When a VMo<sub>5</sub>B<sub>4</sub>(211) slab in P4/m, no. 83 is calculated with r²SCAN, the surface energy is 2.98 J/m2.

We ran r²SCAN on a Tm<sub>4</sub>ZrN<sub>5</sub>(31-2) slab in C2/m, no. 12 and found that its surface energy is 1.36 J/m2.

When a Mn<sub>3</sub>TeO<sub>6</sub>(11-20) slab in R-3, no. 148 is calculated with r2SCAN+U (remark: perhaps lowered by a distortion), the surface energy is 0.97 J/m2.

When a LaAu<sub>2</sub>Al<sub>3</sub>(11-21) slab in P6/mmm, no. 191 is calculated with r²SCAN, the surface energy is 1.19 J/m2.

We ran r²SCAN on a Sc<sub>7</sub>Ge<sub>2</sub>Te<sub>2</sub>(051) slab in Imm2, no. 44 and found that its surface energy is 0.95 J/m2.

We ran r²SCAN on a Ga<sub>2</sub>AlN<sub>3</sub>(010) slab in Imm2, no. 44 and found that its surface energy is 2.04 J/m2.

When a Sr<sub>3</sub>W<sub>2</sub>O<sub>9</sub>(001) slab in C2/c, no. 15 is calculated with r²SCAN, the surface energy is 0.63 J/m2.

When the (021) surface of Sc4GaO in Cmcm is calculated with r²SCAN, the surface energy is 1.25 J/m2.

We ran r²SCAN on a NaNiIO<sub>6</sub>(10-11) slab in P312, no. 149 (non-spin-polarized) (remark: may be polar) and found that its surface energy is 0.83 J/m2.

We ran r2SCAN+rVV10 on an Ag<sub>3</sub>CuCl<sub>4</sub>(120) slab in Pmn2<sub>1</sub>, no. 31 (remark: perhaps lowered by a distortion) and found that its surface energy is 0.24 J/m2.

We ran r2SCAN+rVV10 on an Ag<sub>2</sub>Ga<sub>2</sub>TeS<sub>3</sub>(001) slab in C2, no. 5 and found that its surface energy is 0.49 J/m2.

We ran r2SCAN+rVV10 on a γ-S<sub>3</sub>O<sub>9</sub>(010) slab and found that its surface energy is 0.11 J/m2.

We ran r²SCAN on a Sc<sub>3</sub>CuAl<sub>3</sub>Si<sub>2</sub>(11-21) slab in P-62m, no. 189 and found that its surface energy is 1.37 J/m2.

When a Zn<sub>2</sub>Sn<sub>2</sub>SbAs<sub>3</sub>(40-1) slab in C2, no. 5 is calculated with r2SCAN+rVV10, the surface energy is 0.77 J/m2.

We ran r²SCAN on a Dy<sub>2</sub>NiAs<sub>2</sub>(11-28) slab in P6<sub>3</sub>/mmc, no. 194 (non-spin-polarized) and found that its surface energy is 1.23 J/m2.

We ran r2SCAN+rVV10 on a Cs<sub>2</sub>TeS<sub>2</sub>(221) slab in Cmc2<sub>1</sub>, no. 36 and found that its surface energy is 0.31 J/m2.

When a Ga<sub>4</sub>SnSb<sub>2</sub>Te(102) slab in I-42m, no. 121 is calculated with r²SCAN, the surface energy is 0.55 J/m2.

We ran r²SCAN on the (001) surface of Co5Ga6 in Immm and found that its surface energy is 1.47 J/m2.

When the (10-11) surface of Ba3CaIr2O9 in P-3m1 is calculated with r²SCAN, the surface energy is 1.21 J/m2.

When a RbHfF<sub>5</sub>(101) slab in Cmce, no. 64 is calculated with r²SCAN, the surface energy is 0.33 J/m2.

When a Li<sub>4</sub>Ba<sub>3</sub>Bi<sub>4</sub>(011) slab in Immm, no. 71 is calculated with r²SCAN, the surface energy is 0.54 J/m2.

We ran r²SCAN on a Fe<sub>2</sub>Al<sub>9</sub>(101) slab in P2<sub>1</sub>/c, no. 14 and found that its surface energy is 1.31 J/m2.

When a Ti(CO<sub>3</sub>)<sub>2</sub>(111) slab in Pa-3, no. 205 is calculated with r²SCAN, the surface energy is 0.65 J/m2.

We ran PBEsol on a CaNb<sub>2</sub>O<sub>6</sub>(010) slab in Pbcn, no. 60 and found that its surface energy is 0.85 J/m2.